First-principles data

wurtzite GaN, Al$_{Ga}$-Li$_{i}$ associate, charge +1, atom: Li with 3 N at 1.95 to 1.97 Å and 6 Ga at 2.31 to 2.41 Å, part of the defect by HSE06 ΔSCF on r²SCAN geometries (remark: such values missed their lab check, which had only other elements) => core-level Li 1s binding-energy shift (relative to Li on Ga's site at charge -2) 4.02 eV
wurtzite BeO (P6$_{3}$mc), Li$_{Be}$-V$_{O}$ associate, charge -1, atom: Li with 3 O at 1.83 to 1.85 Å, part of the defect by PBEsol ΔSCF on r²SCAN geometries (remark: such values missed their lab check, which had only other elements) => core-level Li 1s binding-energy shift (relative to Li on Be's site at charge -1) -0.03 eV
alpha-Ge, B$_{Ge}$-Li$_{i}$ associate, at the measured lattice, charge 0, atom: Li with 1 B at 2.29 Å and 9 Ge at 2.53 to 2.91 Å, part of the defect by HSE06 ΔSCF on r²SCAN geometries (remark: such values missed their lab check, which had only other elements; one k-point can split like atoms by about 0.3 eV) => core-level Li 1s binding-energy shift (relative to interstitial Li at charge +1) -0.50 eV
β-Ga$_{2}$O$_{3}$ (C2/m), Li$_{Ga}$-S$_{O}$ associate, charge -2, on the O site with 3 Ga at 1.84 to 1.94 Å and the Ga site with 4 O at 1.84 to 1.87 Å, atom: Li with 3 O at 1.82 to 1.87 Å and 1 S at 2.27 Å, part of the defect by r²SCAN ΔSCF (remark: such values missed their lab check, which had only other elements) => core-level Li 1s binding-energy shift (relative to Li on Ga's site at charge -2) -0.84 eV, initial-state part of the Li 1s shift (relative to Li on Ga's site at charge -2) -0.45 eV, final-state (screening) part of the Li 1s shift (relative to Li on Ga's site at charge -2) -0.39 eV